Relaxed structures from a DFT study of Ru on Si's site at the 30° Shockley partial in Si (Fd-3m)

They can include metastable forms and reference structures, such as a clean host or a free molecule. Learned potentials proposed many of the starting structures, and made any amorphous part.

The defect in the dipole's cell (RuSi575), relaxed in r2SCAN:
576
Lattice="20.5541 -18.8822 0.9265 19.5229 18.8822 -0.7957 0 0 15.3992" pbc="T T T"
Si 11.993 9.031 -0.319
Si 27.571 9.814 -0.259
Si 16.501 5.889 -0.151
Si 25.384 6.669 -0.175
Si 25.364 9.017 -0.184
Si 14.232 9.812 -0.203
Si 14.257 12.181 -0.181
Si 16.552 3.532 -0.085
Si 23.238 3.529 -0.066
Si 23.175 5.88 -0.124
Si 18.726 6.667 -0.123
Si 18.707 9.024 -0.138
Si 20.931 9.805 -0.133
Si 20.939 12.162 -0.105
Si 23.159 12.947 -0.131
Si 16.5 12.953 -0.116
Si 23.193 15.304 -0.065
Si 21.027 2.74 -0.043
Si 16.558 15.313 -0.043
Si 18.801 16.106 -0.017
Si 12.38 -0.413 0.14
Si 18.915 -0.398 0.082
Si 14.551 0.388 0.068
Si 21.12 0.386 0.062
Si 12.422 -2.781 0.266
Si 25.76 -2.744 0.252
Si 28.088 -6.659 0.402
Si 10.289 -6.039 0.436
Si 10.284 -3.73 0.437
Si 30.328 -3.441 0.444
Si 30.323 -5.834 0.503
Si 8.05 -6.734 0.559
Si 5.877 -2.775 0.672
Si 32.595 -2.707 0.826
Si 5.951 -0.394 0.849
Si 3.787 0.408 0.941
Si 39.549 -0.408 1.067
Si 37.358 0.398 1.12
Si 4.064 2.763 1.162
Si 6.333 3.529 1.243
Si 32.806 -0.36 1.283
Si 6.377 5.894 1.318
Si 33.129 3.611 1.423
Si 33.137 5.948 1.478
Si 8.626 6.648 1.517
Si 30.911 2.899 1.644
Si 28.707 6.694 1.618
Si 28.693 9.04 1.64
Si 10.876 9.842 1.578
Si 9.186 -0.626 1.717
Si 10.95 2.693 1.68
Si 13.136 5.88 1.68
Si 26.506 5.896 1.737
Si 15.357 9.032 1.736
Si 13.174 3.516 1.762
Si 26.581 3.55 1.791
Si 19.844 5.88 1.811
Si 15.367 6.669 1.758
Si 22.062 6.662 1.801
Si 22.039 9.015 1.788
Si 17.59 9.81 1.783
Si 24.255 9.796 1.751
Si 24.255 12.145 1.776
Si 17.606 12.169 1.812
Si 19.837 12.952 1.829
Si 28.822 -0.375 1.949
Si 24.481 0.39 1.94
Si 17.682 2.743 1.863
Si 24.372 2.744 1.86
Si 19.901 3.525 1.869
Si 19.886 15.31 1.901
Si 22.112 16.106 1.884
Si 15.597 -0.401 2.042
Si 22.275 -0.4 1.977
Si 11.246 0.366 2.037
Si 17.802 0.39 2.004
Si 17.966 -16.115 2.093
Si 20.192 -15.32 2.077
Si 20.24 -12.962 2.15
Si 20.179 -3.535 2.112
Si 15.725 -2.755 2.128
Si 22.397 -2.753 2.118
Si 15.824 -12.157 2.201
Si 22.47 -12.179 2.167
Si 15.823 -9.809 2.229
Si 22.487 -9.819 2.196
Si 18.038 -9.026 2.192
Si 24.72 -9.04 2.243
Si 18.016 -6.673 2.179
Si 24.709 -6.678 2.222
Si 13.57 -5.909 2.243
Si 20.233 -5.89 2.169
Si 13.527 -3.555 2.192
Si 26.904 -3.525 2.219
Si 11.388 -9.072 2.349
Si 26.94 -5.889 2.3
Si 9.17 -2.887 2.328
Si 29.128 -2.699 2.301
Si 30.866 0.646 2.268
Si 29.201 -9.851 2.401
Si 11.376 -6.732 2.372
Si 31.449 -6.656 2.462
Si 6.943 -5.96 2.501
Si 6.961 -3.621 2.546
Si 33.697 -5.898 2.66
Si 33.741 -3.531 2.734
Si 7.256 0.364 2.698
Si 36.011 -2.772 2.816
Si 2.716 -0.407 2.859
Si 0.525 0.398 2.912
Si 36.284 -0.418 3.037
Si 34.119 0.388 3.13
Si 7.478 2.705 3.151
Si 34.204 2.766 3.3
Si 32.015 6.683 3.421
Si 9.748 3.433 3.536
Si 9.753 5.825 3.477
Si 29.777 5.926 3.549
Si 11.993 9.031 3.532
Ru 29.824 3.641 3.558
Si 11.988 6.65 3.577
Si 14.23 9.817 3.649
Si 27.584 9.805 3.585
Si 14.319 2.736 3.728
Si 27.695 2.76 3.719
Si 16.495 5.884 3.7
Si 23.185 5.881 3.724
Si 18.722 6.665 3.727
Si 25.396 6.669 3.673
Si 18.707 9.023 3.71
Si 25.37 9.019 3.665
Si 20.931 9.806 3.715
Si 14.251 12.187 3.672
Si 20.945 12.164 3.742
Si 23.168 12.949 3.716
Si 16.494 12.956 3.74
Si 27.682 0.39 3.844
Si 21.033 2.741 3.801
Si 16.545 3.526 3.767
Si 23.244 3.527 3.776
Si 16.546 15.315 3.817
Si 23.215 15.307 3.779
Si 18.786 16.106 3.839
Si 18.956 -0.397 3.919
Si 25.512 -0.409 3.916
Si 14.439 0.385 3.949
Si 21.161 0.388 3.899
Si 21.275 -16.116 3.995
Si 16.886 -15.312 4.041
Si 23.518 -15.322 4.021
Si 19.056 -2.752 4.027
Si 12.226 -0.43 4.047
Si 16.917 -12.957 4.109
Si 23.576 -12.963 4.095
Si 19.137 -12.172 4.084
Si 19.145 -9.816 4.113
Si 21.369 -9.034 4.118
Si 21.349 -6.678 4.103
Si 16.9 -5.897 4.105
Si 23.575 -5.901 4.131
Si 16.847 -3.543 4.052
Si 23.523 -3.545 4.065
Si 12.415 -2.776 4.123
Si 25.743 -2.753 4.106
Si 25.818 -12.188 4.16
Si 12.499 -9.856 4.243
Si 25.844 -9.82 4.182
Si 14.707 -9.041 4.164
Si 14.689 -6.689 4.155
Si 28.084 -9.039 4.299
Si 28.092 -6.659 4.251
Si 10.245 -5.919 4.292
Si 30.33 -5.839 4.349
Si 10.225 -3.558 4.3
Si 30.343 -3.45 4.286
Si 8.047 -6.73 4.407
Si 5.918 -2.794 4.513
Si 6.131 -0.432 4.636
Si 32.623 -2.723 4.654
Si 3.924 0.39 4.745
Si 30.911 0.639 4.73
Si 32.97 -0.385 5.026
Si 39.49 -0.407 4.956
Si 37.296 0.397 5.02
Si 4.083 2.755 5.002
Si 6.347 3.519 5.076
Si 33.145 3.624 5.239
Si 6.386 5.888 5.159
Si 33.142 5.957 5.324
Si 30.939 2.885 5.399
Si 8.631 6.646 5.363
Si 10.875 9.844 5.429
Si 10.923 2.679 5.545
Si 13.127 5.869 5.533
Si 28.697 6.7 5.504
Si 28.691 9.044 5.499
Si 13.159 3.501 5.615
Si 26.555 3.544 5.637
Si 26.499 5.894 5.598
Si 15.361 6.662 5.608
Si 22.063 6.662 5.647
Si 15.355 9.026 5.583
Si 22.038 9.014 5.636
Si 17.589 9.805 5.632
Si 24.254 9.795 5.599
Si 24.25 12.143 5.629
Si 28.973 -0.358 5.694
Si 17.687 2.745 5.708
Si 24.351 2.743 5.71
Si 19.904 3.527 5.714
Si 19.846 5.881 5.658
Si 17.61 12.165 5.658
Si 19.841 12.951 5.675
Si 19.894 15.309 5.743
Si 22.122 16.106 5.723
Si 15.632 -0.402 5.846
Si 17.828 0.392 5.824
Si 24.443 0.39 5.836
Si 20.182 -15.319 5.935
Si 22.246 -0.402 5.857
Si 17.953 -16.116 5.953
Si 20.236 -12.961 6.003
Si 15.828 -12.153 6.049
Si 22.466 -12.174 6.02
Si 22.487 -9.814 6.047
Si 18.039 -9.025 6.043
Si 18.014 -6.673 6.033
Si 20.231 -5.891 6.022
Si 13.534 -3.559 6.04
Si 20.175 -3.537 5.965
Si 15.731 -2.756 5.969
Si 22.391 -2.755 5.971
Si 11.089 0.347 5.987
Si 15.824 -9.805 6.079
Si 24.721 -9.034 6.095
Si 24.715 -6.671 6.071
Si 13.575 -5.912 6.084
Si 26.949 -5.879 6.147
Si 26.918 -3.511 6.065
Si 29.154 -2.688 6.133
Si 11.387 -9.076 6.171
Si 11.379 -6.738 6.171
Si 29.202 -9.852 6.25
Si 31.445 -6.655 6.316
Si 9.144 -2.876 6.305
Si 6.937 -5.963 6.354
Si 6.943 -3.625 6.425
Si 33.689 -5.892 6.516
Si 33.728 -3.521 6.599
Si 35.993 -2.763 6.676
Si 2.777 -0.406 6.656
Si 0.584 0.398 6.721
Si 7.091 0.392 6.651
Si 36.149 -0.399 6.931
Si 9.141 -0.623 6.96
Si 33.94 0.423 7.04
Si 7.449 2.723 7.021
Si 34.154 2.783 7.164
Si 9.746 5.83 7.33
Si 32.03 6.717 7.272
Si 9.733 3.441 7.392
Si 29.845 3.564 7.397
Si 29.828 5.918 7.394
Si 11.985 6.65 7.428
Si 11.993 9.03 7.38
Si 27.569 9.815 7.431
Si 16.5 5.889 7.548
Si 25.382 6.668 7.524
Si 25.363 9.017 7.515
Si 14.232 9.813 7.496
Si 14.257 12.181 7.516
Si 27.846 0.42 7.636
Si 14.332 2.736 7.574
Si 27.662 2.765 7.561
Si 16.552 3.532 7.614
Si 23.23 3.529 7.628
Si 23.173 5.88 7.575
Si 18.726 6.667 7.576
Si 18.707 9.024 7.561
Si 20.931 9.805 7.565
Si 20.939 12.162 7.594
Si 23.159 12.947 7.568
Si 16.501 12.953 7.583
Si 23.193 15.304 7.634
Si 25.635 -0.395 7.735
Si 21.021 2.74 7.653
Si 16.558 15.313 7.657
Si 18.801 16.106 7.682
Si 21.289 -16.116 7.838
Si 12.38 -0.413 7.839
Si 18.914 -0.398 7.782
Si 14.552 0.388 7.767
Si 21.118 0.386 7.762
Si 16.859 -15.316 7.896
Si 23.53 -15.324 7.861
Si 23.582 -12.965 7.938
Si 19.132 -12.174 7.936
Si 16.841 -3.538 7.904
Si 23.532 -3.536 7.913
Si 19.049 -2.751 7.879
Si 16.909 -12.96 7.962
Si 25.824 -12.194 8.005
Si 19.145 -9.817 7.963
Si 25.845 -9.825 8.03
Si 14.708 -9.033 8.014
Si 21.369 -9.033 7.968
Si 14.682 -6.684 8.008
Si 21.355 -6.675 7.952
Si 16.893 -5.892 7.957
Si 23.581 -5.894 7.98
Si 12.422 -2.781 7.965
Si 25.758 -2.746 7.952
Si 12.494 -9.82 8.094
Si 28.084 -9.041 8.147
Si 28.088 -6.66 8.102
Si 10.289 -6.039 8.133
Si 10.284 -3.73 8.135
Si 30.328 -3.441 8.142
Si 30.323 -5.834 8.202
Si 8.05 -6.733 8.252
Si 5.877 -2.775 8.37
Si 32.598 -2.713 8.527
Si 5.951 -0.394 8.548
Si 3.787 0.408 8.64
Si 39.549 -0.408 8.766
Si 37.358 0.397 8.817
Si 4.065 2.763 8.861
Si 6.333 3.529 8.942
Si 32.818 -0.372 8.981
Si 6.377 5.894 9.018
Si 33.115 3.611 9.131
Si 33.134 5.949 9.179
Si 8.627 6.648 9.217
Si 28.699 6.723 9.313
Si 28.687 9.059 9.333
Si 10.876 9.842 9.277
Si 9.186 -0.627 9.416
Si 10.951 2.693 9.379
Si 30.909 2.878 9.361
Si 13.137 5.88 9.379
Si 26.505 5.896 9.437
Si 15.357 9.032 9.435
Si 24.255 9.797 9.45
Si 13.175 3.516 9.461
Si 26.548 3.543 9.489
Si 19.843 5.88 9.511
Si 15.367 6.669 9.457
Si 22.06 6.663 9.501
Si 22.039 9.015 9.487
Si 17.59 9.809 9.483
Si 24.254 12.146 9.475
Si 17.607 12.169 9.512
Si 19.837 12.952 9.529
Si 28.829 -0.378 9.644
Si 24.477 0.391 9.641
Si 17.681 2.744 9.562
Si 24.35 2.745 9.554
Si 19.899 3.526 9.568
Si 19.887 15.31 9.6
Si 22.113 16.105 9.583
Si 15.597 -0.4 9.741
Si 22.273 -0.401 9.678
Si 11.246 0.366 9.736
Si 17.802 0.391 9.704
Si 17.962 -16.116 9.792
Si 20.189 -15.32 9.776
Si 20.24 -12.963 9.849
Si 20.179 -3.536 9.812
Si 15.726 -2.754 9.827
Si 22.396 -2.753 9.818
Si 15.823 -12.157 9.903
Si 22.47 -12.179 9.866
Si 15.822 -9.808 9.928
Si 22.486 -9.819 9.896
Si 18.038 -9.026 9.891
Si 24.719 -9.04 9.943
Si 18.016 -6.673 9.879
Si 24.709 -6.678 9.921
Si 13.571 -5.906 9.942
Si 20.233 -5.89 9.869
Si 13.527 -3.553 9.892
Si 26.902 -3.526 9.919
Si 11.388 -9.065 10.048
Si 26.94 -5.89 10
Si 9.17 -2.887 10.027
Si 29.126 -2.704 10
Si 30.888 0.616 9.963
Si 29.201 -9.851 10.101
Si 11.376 -6.728 10.07
Si 31.45 -6.657 10.161
Si 6.943 -5.96 10.197
Si 6.962 -3.621 10.244
Si 33.699 -5.903 10.359
Si 33.744 -3.538 10.434
Si 7.256 0.363 10.397
Si 36.012 -2.773 10.515
Si 2.716 -0.408 10.559
Si 0.525 0.398 10.611
Si 36.289 -0.418 10.736
Si 34.124 0.383 10.829
Si 7.478 2.704 10.85
Si 34.201 2.764 11.005
Si 32.028 6.718 11.123
Si 9.748 3.432 11.235
Si 29.789 3.721 11.246
Si 9.753 5.824 11.176
Si 29.788 6.028 11.245
Si 11.993 9.031 11.231
Si 11.988 6.649 11.277
Si 14.231 9.815 11.349
Si 27.581 9.814 11.285
Si 14.32 2.736 11.428
Si 27.654 2.77 11.414
Si 16.495 5.885 11.399
Si 23.183 5.882 11.423
Si 18.721 6.665 11.427
Si 25.394 6.673 11.372
Si 18.707 9.023 11.41
Si 25.369 9.023 11.364
Si 20.932 9.806 11.415
Si 14.252 12.185 11.373
Si 20.946 12.163 11.442
Si 23.168 12.949 11.416
Si 16.495 12.955 11.44
Si 27.697 0.402 11.541
Si 21.028 2.742 11.502
Si 16.546 3.526 11.467
Si 23.235 3.528 11.477
Si 16.546 15.314 11.517
Si 23.215 15.307 11.479
Si 18.787 16.106 11.539
Si 18.957 -0.396 11.619
Si 25.525 -0.398 11.614
Si 14.439 0.386 11.648
Si 21.161 0.389 11.6
Si 21.276 -16.116 11.693
Si 16.884 -15.314 11.742
Si 23.518 -15.323 11.72
Si 19.057 -2.75 11.727
Si 12.226 -0.429 11.746
Si 16.918 -12.957 11.809
Si 23.576 -12.963 11.794
Si 19.138 -12.172 11.783
Si 19.146 -9.815 11.813
Si 21.37 -9.033 11.817
Si 21.35 -6.677 11.803
Si 16.903 -5.892 11.805
Si 23.576 -5.898 11.831
Si 16.849 -3.539 11.752
Si 23.525 -3.542 11.765
Si 12.415 -2.775 11.822
Si 25.745 -2.746 11.806
Si 25.818 -12.188 11.86
Si 12.509 -9.833 11.943
Si 25.844 -9.82 11.882
Si 14.714 -9.029 11.863
Si 14.693 -6.68 11.855
Si 28.084 -9.04 11.998
Si 28.092 -6.66 11.951
Si 10.245 -5.916 11.992
Si 30.33 -5.84 12.048
Si 10.225 -3.555 11.999
Si 30.344 -3.451 11.986
Si 8.045 -6.724 12.107
Si 5.919 -2.796 12.213
Si 6.132 -0.433 12.336
Si 32.628 -2.733 12.356
Si 3.924 0.389 12.444
Si 30.934 0.613 12.419
Si 32.985 -0.403 12.727
Si 39.491 -0.408 12.656
Si 37.298 0.396 12.721
Si 4.084 2.754 12.701
Si 6.347 3.518 12.776
Si 6.386 5.887 12.859
Si 33.137 3.616 12.95
Si 33.142 5.952 13.023
Si 30.938 2.867 13.069
Si 8.631 6.646 13.062
Si 10.875 9.843 13.128
Si 10.923 2.679 13.245
Si 13.127 5.869 13.233
Si 28.696 6.726 13.205
Si 28.687 9.061 13.204
Si 13.159 3.501 13.316
Si 26.544 3.546 13.339
Si 26.501 5.899 13.295
Si 15.361 6.661 13.308
Si 22.063 6.662 13.347
Si 15.355 9.025 13.284
Si 22.039 9.014 13.336
Si 17.59 9.805 13.332
Si 24.254 9.796 13.3
Si 24.25 12.144 13.329
Si 28.987 -0.357 13.395
Si 17.688 2.745 13.41
Si 24.347 2.746 13.411
Si 19.905 3.527 13.417
Si 19.846 5.881 13.358
Si 17.611 12.164 13.358
Si 19.841 12.951 13.375
Si 19.894 15.309 13.443
Si 22.123 16.106 13.423
Si 15.632 -0.401 13.546
Si 17.828 0.393 13.524
Si 24.444 0.392 13.535
Si 20.185 -15.319 13.633
Si 22.248 -0.402 13.556
Si 17.958 -16.117 13.65
Si 20.237 -12.961 13.702
Si 15.828 -12.154 13.748
Si 22.467 -12.174 13.719
Si 22.487 -9.814 13.746
Si 18.039 -9.025 13.743
Si 18.014 -6.672 13.733
Si 20.231 -5.891 13.721
Si 13.534 -3.556 13.74
Si 20.176 -3.536 13.665
Si 15.731 -2.755 13.669
Si 22.392 -2.754 13.671
Si 11.089 0.347 13.687
Si 15.824 -9.805 13.779
Si 24.721 -9.034 13.794
Si 24.715 -6.67 13.771
Si 13.576 -5.909 13.784
Si 26.95 -5.879 13.846
Si 26.918 -3.511 13.764
Si 29.154 -2.689 13.834
Si 29.202 -9.853 13.95
Si 11.389 -9.068 13.873
Si 11.38 -6.732 13.872
Si 31.445 -6.655 14.016
Si 9.144 -2.876 14.006
Si 6.937 -5.963 14.058
Si 6.944 -3.626 14.127
Si 33.69 -5.895 14.219
Si 33.728 -3.526 14.302
Si 35.992 -2.764 14.376
Si 2.777 -0.406 14.356
Si 0.584 0.398 14.421
Si 7.091 0.392 14.351
Si 36.151 -0.4 14.634
Si 9.141 -0.623 14.661
Si 33.942 0.42 14.743
Si 7.448 2.723 14.72
Si 34.168 2.782 14.855
Si 9.746 5.83 15.03
Si 32.032 6.716 14.971
Si 9.733 3.441 15.092
Si 29.852 3.559 15.069
Si 29.83 5.914 15.082
Si 11.984 6.65 15.128
Si 27.852 0.423 15.335
Si 14.332 2.736 15.274
Si 27.667 2.768 15.253
Si 25.639 -0.394 15.432
Si 21.291 -16.116 15.537
Si 16.869 -15.316 15.594
Si 23.531 -15.325 15.56
Si 23.582 -12.965 15.638
Si 19.133 -12.174 15.635
Si 16.841 -3.537 15.604
Si 23.534 -3.535 15.613
Si 19.049 -2.751 15.578
Si 16.911 -12.959 15.66
Si 25.824 -12.194 15.704
Si 19.146 -9.816 15.663
Si 25.846 -9.824 15.729
Si 14.708 -9.033 15.714
Si 21.37 -9.032 15.668
Si 14.683 -6.683 15.708
Si 21.355 -6.674 15.652
Si 16.893 -5.891 15.656
Si 23.582 -5.893 15.68
Si 12.495 -9.821 15.794
Si 28.084 -9.04 15.847
